Calculated properties

Calculations on ordered LiTa0.5Nb0.5O3 in R3 with TPSS yield a hole mass (harmonic mean over directions) of 1.911 m_e. With PBE+D3(BJ), we obtain for InGa3Te4 in P3m1 a lowest optical phonon at the zone centre (negative if imaginary) of 19.68 cm⁻¹. Calculations on InO3Sc in C2/m with HSEsol yield a calculated band gap of 4.22 eV. Calculations on ordered PbZr0.5Ti0.5O3 in P4mm with SCAN yield a calculated band gap of 2.79 eV. Calculations on Mg2Pb in Fm-3m (-1.5% biaxial strain in the (001) plane) with PET-OMat-S (machine-learned potential) yield an energy relative to the unstrained cell of 2.226 meV/atom and a mean in-plane stress, positive in tension of -0.883 GPa. With DFT-HSE06, we obtain for pre-perovskite O3PbTi a calculated smallest direct gap of 3.676 eV. With DFT-PBEsol, we obtain for ordered Cd0.8Hg0.2Te in R3m an energy of formation of -0.33 eV per atom. With MACE-MPA-0 (machine-learned potential), we obtain for ordered AgAlSe0.5S1.5 in C2 (-3% biaxial strain in the (001) plane) a volume of 22.0 Å³ per atom.